## TaTiRu2 [P4/mmm], (110) surface, 8.8 Å film
DFT-PBE results
electronic DOS in a window of about ±0.2 eV centered on the Fermi energy: 0.726 states/eV per atom

## Ta [Im-3m], (001) surface, 4.9 Å film
LDA (VWN) results
electronic DOS in a window of about ±0.2 eV centered on the Fermi energy: 0.764 states/eV per atom

## Sn2AuLi(10-10) slab [P-3m1], slab thickness = 7.5 Å
rev-vdW-DF2 results
electronic DOS in a window of about ±0.2 eV centered on the Fermi energy: 0.347 states/eV per atom

## Zr2CSn MAX phase(11-20) slab [P6_3/mmc], slab thickness = 6.8 Å
DFT-r2SCAN results
electronic DOS in a window of about ±0.2 eV centered on the Fermi energy: 0.618 states/eV per atom

## TaSe2 [P6_3/mmc]
DFT (LDA) results
electronic DOS in a window of about ±0.2 eV centered on the Fermi energy: 0.835 states/eV per atom

## NiPtSi2, (010)-oriented film, around 12 Å in thickness, indices relative to the ordered structure's axes, outermost Pt exchanged for Ir
DFT (LDA) results
electronic DOS in a window of about ±0.2 eV centered on the Fermi energy: 0.358 states/eV per atom

## millerite (NiS), (11-20) slab, slab thickness = 18.8 Å
DFT-r2SCAN results
electronic DOS in a window of about ±0.2 eV centered on the Fermi energy: 0.368 states/eV per atom

## MoAlSi [P3212], (0001) surface, 8.8 Å film
DFT (LDA) results
electronic DOS in a window of about ±0.2 eV centered on the Fermi energy: 0.661 states/eV per atom